Calculated properties

compound & space group & functional & 450 nm reflectance [%] & 550 nm reflectance [%] & 633 nm reflectance [%] & 650 nm reflectance [%] \\
\hline
Ca$_{3}$Cu$_{2}$Zn & P4/mmm, tetragonal & r2SCAN & 43 & 51 & 61 & 61 \\
Sc$_{2}$Pt$_{2}$Zn$_{3}$ & C2/m, monoclinic & r2SCAN & 45 & 55 & 58 & 59 \\
PdPt4 & Immm & r2SCAN & 71 & 77 & 79 & 79 \\
Ca2PdAl12 & P4/nbm & r2SCAN & 66 & 62 & 59 & 58 \\
MnRhGa$_{2}$ & P4/mmm, tetragonal & r2SCAN & 45 & 43 & 51 & 52 \\
MgRhIn3 & Cmcm & r2SCAN & 63 & 64 & 67 & 68 \\
Ca2Zn5Ge3 & Ibam & r2SCAN & 55 & 53 & 52 & 52 \\
ThPd & Pnma, orthorhombic & r2SCAN & 43 & 59 & 63 & 63 \\